{"formula": "adsorbed CH3CHCHC on Rh(211)", "xc": "rev-vdW-DF2", "net Bader charge on the adsorbate [e]": -0.34, "work function change on adsorption (one adsorbate per 1.07 nm²) [eV]": -0.52, "highest harmonic wavenumber of the adsorbate [cm-1]": 3023}
{"formula": "tetragonal strontium disilicide", "case": "structure optimized with r2SCAN", "xc": "PBEsol", "ballistic conductance per area (across the (001) plane) [×10¹⁵ S/m²]": 0.236, "ballistic conductance per area (across the (100) plane) [×10¹⁵ S/m²]": 0.315, "ballistic conductance per area (across the (110) plane) [×10¹⁵ S/m²]": 0.345, "ballistic conductance per area (across the (101) plane) [×10¹⁵ S/m²]": 0.310, "ballistic conductance per area (across the (111) plane) [×10¹⁵ S/m²]": 0.343}
{"formula": "zinc-blende InP", "sg": "F-43m", "case": "P on In's site, charge +2, Td symmetry, local vibrational mode: the 2nd highest of 2 found about its light atoms, mostly of atoms other than the defect's P, 3-fold degenerate, in a phonon gap", "xc": "r2SCAN", "remark": "further local modes may be missing", "share of the mode's kinetic energy (on a P 2.27 Å from the defect's P, the highest in share of 4 such)": 0.23, "share of the mode's kinetic energy (on a P 2.27 Å from the defect's P, the 2nd highest in share of 4 such)": 0.23, "share of the mode's kinetic energy (on a P 2.27 Å from the defect's P, the 3rd highest in share of 4 such)": 0.23, "share of the mode's kinetic energy (on a P 2.27 Å from the defect's P, the 4th highest in share of 4 such)": 0.23}
{"formula": "Cu at the Σ5 symmetric tilt grain boundary on the (310) plane with [001] tilt axis in fcc Ir", "case": "one impurity atom per 0.94 nm²", "xc": "RPBE", "remark": "only its sign in r2SCAN was checked against measurements", "Rice-Wang change in the work of separation per solute atom (negative if embrittling) (solute at its most stable site on either fracture surface) [eV]": -0.89}
{"formula": "methylated amorphous SiO2 with 2.8 × 10¹⁴ Si-CH3/cm² and 1.4 × 10¹⁴ OH/cm² (SiOCH model)", "case": "RuO4 adsorbed on a full inhibitor layer of butyltrihydroxysilane (bound by Si(nBu)(OH)3 → SiC4H11O3* + H*; 2.8 per nm²), 1.45 nm² surface unit cell", "xc": "transition-state theory on ωB97M-V//r²SCAN+rVV10", "remark": "not checked against measurements; one patch of a glass that a learned potential made; the slab may have a lower form; with estimated vibrations", "Arrhenius activation energy of molecular desorption (250 °C) [eV]": 0.39, "log10 of the rate constant of molecular desorption in s⁻¹ (150 °C)": 10.7, "log10 of the rate constant of molecular desorption in s⁻¹ (250 °C)": 11.6, "log10 of the rate constant of molecular desorption in s⁻¹ (350 °C)": 12.2}
{"formula": "hafnium oxide (HfO2)", "sg": "Pca2_1", "case": "Mo-on-Hf substitution (Mo_Hf)", "xc": "G0W0 from r²SCAN + r²SCAN relaxation energies", "remark": "less sure for a partly filled d or f shell; the host's gap may be too narrow; not converged with the cell's size; not checked against measurements", "transition level above valence band (+2/+1) [eV]": 2.26}
{"formula": "3R-molybdenum disulfide", "case": "As-on-Mo substitution (As_Mo)", "xc": "DD-RSH-CAM", "remark": "a charge may not be stable; this method missed its lab check", "transition level above valence band (-1/-2) [eV]": 1.33, "transition level below conduction band (-1/-2) [eV]": 0.05}
{"formula": "indium gallium zinc oxide (ZnInGaO4)", "sg": "R3m", "case": "Ce-on-Zn substitution (Ce_Zn)", "xc": "r2SCAN", "unpaired electrons (charge +2)": 0.0, "unpaired electrons (charge +1)": 1}
{"formula": "Ru(0001)-(2×2) with 0.25 ML of O in hcp sites", "case": "surface Ru atom (bonded to 9 Ru, and to O of the adsorbate; 1.2 Å below the adsorbate-free surface's top heavy atom) beside intact adsorbed Si(OEt)4, areal coverage of 0.99 per square nanometer", "xc": "r²SCAN on r²SCAN+rVV10 geometries", "Bader charge of Ru (ground state) [e]": 0.11, "Bader charge of Ru (with the core hole, counting its charge) [e]": -0.17}
{"formula": "F occupying the oxygen site in amorphous 1:2:1 In-Ga-Zn oxide", "case": "O site with nearest neighbors before doping at 1.95 and 1.98 Å (Ga), 2.03 Å (Zn) and 2.16 Å (In), E_C − E_F = 0, energies referred to ½F2 and ½O2", "xc": "HISS", "remark": "a learned potential made the glass; not checked against measurements; one site in one model; includes a lasting rearrangement of the glass", "formation energy (charge +1) [eV]": -0.43}
{"formula": "the reaction N(CH3)2* → CH3NCH2* + H* on Si-terminated C54-TiSi2(111)", "xc": "harmonic transition-state theory on optB88-vdW//rev-vdW-DF2", "remark": "the same calculation in rev-vdW-DF2 missed its lab check on barriers", "log10 of the forward rate constant in s⁻¹ (200 °C)": 0.6, "log10 of the forward rate constant in s⁻¹ (300 °C)": 2.7, "log10 of the forward rate constant in s⁻¹ (400 °C)": 4.2, "log10 of the backward rate constant in s⁻¹ (300 °C, per site at unit coverages)": 3.4}
{"formula": "the Ta-terminated rock-salt TaN(111) / MnP-type NiSi(010) junction", "case": "listed from the bottom up, matched at 10:3 surface cells, strained by up to 1.7%, each crystal's close-packed rows turned from the last one's by 7°", "xc": "r2SCAN", "remark": "this method missed its lab check; an idealized interface; a lower structure may exist", "work of adhesion (between the lower TaN and the upper NiSi) [J/m²]": 4.23}